Simulation summary

CsCdBiBr6 (cesium cadmium bismuth bromide) (P312) | DFT (PBEsol) | bulk modulus 12 GPa